- Ti$_2$YLaO$_6$ [P4/mmm, tetragonal]: r²SCAN+rVV10 (remark: doubtful: it includes the strain energy of another functional's geometry) formation energy from the elements -3.44 eV/atom
- TaW2MoS8 [P-6m2], +1% biaxial strain in the (0001) plane, other dimensions held: r²SCAN+rVV10 density of states N(E) averaged over approximately E$_F$ ± 0.4 eV 0.167 states/eV per atom
- GeSi$_2$ [Cm, monoclinic], uniaxial strain ε = +1% along [100]: GLLB-SC calculated band gap 0.74 eV
- SnZnNiCo [P4mm, tetragonal], biaxial ε$_∥$ = -1.2%, (001) plane: PBE relative change in the (001) interplanar spacing 1.431 %
- CoTi$_2$YH$_6$ [Amm2, orthorhombic]: PBE density of states N(E) averaged over approximately E$_F$ ± 0.2 eV 0.470 states/eV per atom
- zinc-blende HgSe [F-43m]: PBEsol longitudinal wave speed c$_L$ in a polycrystal 2.965 km/s, S-wave velocity of the polycrystalline material 1.335 km/s, θ$_D$^el 146.0 K [experimental value: Debye temperature 151 K]
- FeScCl$_6$, isolated sheet, biaxial in-plane strain ε = +1%: MACE-MPA-0 (machine-learned potential) strain energy per atom 0.762 meV atom⁻¹, average in-plane stress (tensile positive) 0.271 N/m
- TiSi$_3$O$_8$ [Cmmm, orthorhombic], biaxial ε$_∥$ = -2.4%, (100) plane: PBEsol a-axis lattice constant 6.092 Å, lattice constant b 5.975 Å, lattice parameter c 5.387 Å, mass density 4.406 g cm⁻³, average distance from each atom to its closest neighbor 1.771 Å, shortest center-to-vertex distance in the Ti coordination polyhedron 1.891 Å
- K$_2$B$_2$MnO$_6$ [R$\bar{3}$m, rhombohedral]: r2SCAN net spin moment 0.00 Bohr magnetons per atom
- Zn4SiS6 [Cc]: r2SCAN (remark: doubtful: it includes the strain energy of another functional's geometry) formation energy from the elements -0.85 eV/atom
- Ta$_2$O$_5$ [Pmmn, orthorhombic], uniaxial strain ε = -0.75% along [010]: PBE longest center-to-vertex distance in the Ta coordination polyhedron 2.207 Å, avg. transverse strain ε$_T$ 0.256 %
- Mn$_2$Nb Laves phase: PBE a-axis lattice constant 4.808 Å, lattice parameter c 7.892 Å, mass density 8.526 g cm⁻³, average distance from each atom to its closest neighbor 2.511 Å, shortest center-to-vertex distance in the Mn coordination polyhedron 2.336 Å, longest center-to-vertex distance in the Mn coordination polyhedron 2.472 Å [experimental value: a = 4.88, c = 7.98 Å (C14)]
- ZnLiPO$_4$ [I$\bar{4}$, tetragonal], uniaxial strain ε = +2% along [001]: GW (G₀W₀@PBE) calculated minimum direct band gap 7.952 eV
- GeZr$_2$O$_6$ [C222, orthorhombic]: r2SCAN CBM effective mass 0.66 m₀
- GaBC [P-6m2]: r2SCAN (remark: doubtful) lattice parameter c 5.046 Å, Ga-site bond length averaged over the 18 nearest neighbours 2.893 Å
- GeSiO$_4$ [P$\bar{4}$2$_1$m, tetragonal], biaxial ε$_∥$ = +1%, (001) plane: PBEsol CBM effective mass 0.34 m₀
- alpha-Al2O3 [R-3c]: LDA calculated minimum direct band gap 6.306 eV [experimental value: band gap 8.8 eV (α (sapphire))]
- ZnMgO$_2$ [P4/mmm, tetragonal], uniaxial strain ε = -1.5% along [100]: PBEsol average volume per atom 9.5 Å³ per atom
- AuInO [Cmme, orthorhombic]: PBE+D4 average volume per atom 20.3 Å³ per atom
- TaWMoS6, sheet, +1.2% biaxial strain in its plane: r2SCAN electron work function 5.94 eV
- SiGe$_3$C$_4$ [P$\bar{4}$3m, cubic]: SevenNet-0 (machine-learned potential) average volume per atom 11.8 Å³ per atom
- ZnMg$_2$O$_3$ [P$\bar{3}$m1, trigonal], biaxial ε$_∥$ = +1%, (11$\bar{2}$0) plane: PBEsol+D3 harmonic mean of the directional hole effective masses 1.065 m₀
- In$_2$Ba$_3$O$_6$ [I4/mmm, tetragonal], uniaxial strain ε = -2.4% along [001]: HSE06 calculated minimum direct band gap 2.712 eV
- ScCuCs$_2$Cl$_6$ [P$\bar{3}$m1, trigonal], biaxial ε$_∥$ = -0.5%, (11$\bar{2}$0) plane: PBEsol average volume per atom 26.7 Å³ per atom